hybrid DFT (HSE06) gives CuGaSiSe4 (space group I-4) a magnetic moment per atom of 0.0 μB per atom.
DFT (r2SCAN) predicts that Hf3Pb2C2 (space group R-3m) has a ρ of 12.15 g/cm³, a cohesive energy (E_coh) of 6.39 eV atom⁻¹ and a DOS at the Fermi level of 0.653 per eV per atom.
r²SCAN+rVV10 predicts that In2Ta3S6 (space group R32) has a magnetic moment per atom of 0.0 μB per atom.
hybrid DFT (HSE06) predicts that Li16O7(O2) (space group I4/mmm) has a magnetic moment per atom of 0.0 μB per atom.
DFT (r2SCAN) gives Mg24Zn7RuO32 (space group Pm-3m) a ρ of 4.55 g/cm³, an energy relative to the most stable decomposition products of 43 meV atom⁻¹ and a cohesive energy (E_coh) of 4.89 eV atom⁻¹.
r²SCAN+rVV10 gives Nb4Tl2C3 (space group P-3m1) a magnetic moment per atom of 0.0 μB per atom.
r²SCAN+rVV10 gives GeSi11C12 (space group Pm) an elastic shear modulus of 197 GPa and an elastic modulus (E) of 459 GPa.
RPBE predicts that Zr7C3S6 (0001) (space group P-31m) has a RPBE-calculated adsorption energy E_ads for OH of -2.45 eV, a RPBE-calculated adsorption energy E_ads for CO of -1.04 eV and an OH adsorption energy minus CO adsorption energy using the RPBE functional of -1.41 eV.
DFT (r2SCAN) gives a neutral N vacancy in TiB4O2N4 (space group P-1) (N-rich) a formation enthalpy of 6.8 eV.
r²SCAN+rVV10 gives In4W6N9 (space group P-62m) an equilibrium crystal shape (ECS) elongation of 1, a flatness of the Wulff construction of 6.11, a relative area of the most exposed facet family in the Wulff construction of 76 %, a Wulff-shape surface energy Σγ_hkl A_hkl/ΣA_hkl of 0.63 J/m² and a formation energy of a 5-nanometer particle of -0.272 eV atom⁻¹.
r²SCAN+rVV10 gives Rb6Mg5Br2Cl14 (space group I4mm) a ΔE_f of -2.2 eV atom⁻¹.
r²SCAN+rVV10 predicts that Pt4Br7F9 (space group P1) has a magnetic moment per atom of 0.0 μB per atom.